Calculated properties

Task: estimate the DFT-PBEsol result for Hf₄Ni₃P₈ [P-4m2].
Answer: density of states within about 0.4 eV of the Fermi level 0.398 states/eV per atom